Calculated properties

- isolated Cl adatom on siloxane-terminated α-quartz SiO2(0001): transition-state theory on HSE06//r²SCAN+rVV10 (remark: the same calculation in r2SCAN+rVV10 missed its lab check on barriers; the prefactor is assumed, and may be tenfold off; only a scale, as the barrier is under 3 kT) surface-diffusion hop rate per path, lowest-barrier direction, 25 °C 2e+12 s⁻¹, surface-diffusion hop rate per path, lowest-barrier direction, 100 °C 3.2e+12 s⁻¹, surface-diffusion hop rate per path, lowest-barrier direction, 250 °C 5.7e+12 s⁻¹, surface-diffusion hop rate per path, lowest-barrier direction, 400 °C 8.5e+12 s⁻¹
- vanadium nitride (space group P-6m2, no. 187), K(V) center, element-rich limits at μ_i = μ_i(pure element) or where a vacancy formation energy reaches zero, other compounds neglected: PBEsol on r²SCAN geometries (remark: not checked against measurements; a structure wasn't relaxed in its final electronic state) K impurity formation energy in the V-rich limit, referenced to bulk K 9.98 eV, K impurity formation energy in the N-rich limit, referenced to bulk K 7.22 eV
- atomic N adsorbed on β-Si3N4(0001) with 6.0 Si-H and 6.0 NH per nm², adsorbate surface density 0.67 × 10¹⁸ m⁻²: r²SCAN+rVV10 (remark: at best metastable, as a reacted form is lower in r2SCAN+rVV10; a bond of the surface opens) shortest bond length between an N atom of the adsorbate and an Si atom of the surface 1.71 Å, min d(N–N) (adsorbate–substrate) 1.32 Å
- adsorbed SiH4 → adsorbed SiH3 + adsorbed H on Co/Si-terminated CoSi(100) bearing 3.2 Me-amd ligands per nm², 1.56 nm² cell, Me-amd: N,N'-dimethylacetamidinate: r²SCAN+rVV10//rev-vdW-DF2 (remark: the same calculation in rev-vdW-DF2 missed its lab check on clean surfaces' barriers; the layer rearranges into a lower form than its reference; the layer has a lower arrangement that the search missed; the slab's lower magnetic state isn't used) reverse reaction barrier with respect to separately adsorbed products 0.65 eV
- Ga-Zn-O in the amorphous phase (Ga:Zn at. ratio 1:1), O atom (bonded to 2 Ga and 2 Zn; 2.84 Å from the defect) at an O vacancy holding two H (charge 0; as two H on metals; the missing O was bonded to 1 Ga and 2 Zn; nearest metals Ga at 1.8 Å, Zn at 2.0 Å, Zn at 2.1 Å, Zn at 2.8 Å and Zn at 3.7 Å): r2SCAN meta-GGA (remark: such values missed their lab check; a learned potential made the glass) C_Q(¹⁷O) 3.02 MHz, asymmetry parameter of the nuclear quadrupole interaction 0.57
- amorphous Al2O3 with 7.2 OH groups/nm², surface Al atom (bonded to 4 O, and to N of the adsorbate; 1.7 Å below the adsorbate-free surface's top heavy atom) beside intact adsorbed SiH2(NEt2)2, adsorbed at a surface density of 0.45 × 10¹⁴ per cm²: HSE06 ΔSCF on r²SCAN+rVV10 geometries (remark: its lab check passed, but had no case like this; one small patch, and a learned potential made the glass; the surface is metastable, as it has a lower form; its calibration, in a metal, may not carry over) binding energy E_b of the aluminum 2p3/2 level with respect to the vacuum level of the surface without adsorbates (calibrated to one measured line) 79.76 eV
- amorphous Y2Si2O7 network, one H2 molecule, at one cell's bottleneck, in a ring of 3 Y, 1 Si and 4 O atoms, centred 1.6 Å from the nearest atom of the undisturbed glass, closest contact H to O 1.75 Å: r²SCAN on r²SCAN+rVV10 geometries (remark: not checked against measurements; a learned potential made the glass; a lower path may be missing) activation energy for permeation, from the gas phase to the top of the easiest path through the glass 1.53 eV, activation energy for diffusion, from the most stable site to the top of the easiest path through the glass 1.63 eV
- 2×1-reconstructed Ge(100) slab with both atoms of every dimer singly H-terminated, C atom (in C4H10AlO; bonded to 3 H and Al) of the adsorbed product of the step Ge-H* + AlMe2(OiPr) → Ge-AlMe(OiPr)* + CH4, adsorbed at a surface density of 0.78 × 10¹⁴ per cm²: r²SCAN ΔSCF on r²SCAN+rVV10 geometries (remark: its lab check passed, but had no case like this; the product may have lower forms) binding energy E_b of the carbon 1s level with respect to the vacuum level of the surface without adsorbates (calibrated to one measured line) 288.36 eV